Simulation summary

HfCuGa [P-6m2] by DFT (r2SCAN) → volume 16.1 Å³/atom
orthorhombic BaPd5Sn3 intermetallic [Cmcm] by DFT (r2SCAN) → volume 21.7 Å³/atom
KCuScF6 [C2] by r²SCAN+U → volume 16.0 Å³/atom
Ni6GaSn [P4/mmm] by DFT (r2SCAN) → volume 11.8 Å³/atom